First-principles data

DFT-r2SCAN predicts that Ca2MgPt2Sn3 in Cm has an ε_2 at 3 eV excluding the intraband (Drude) term of 13 and an ε_2 at 5 eV excluding the intraband (Drude) term of 6.5.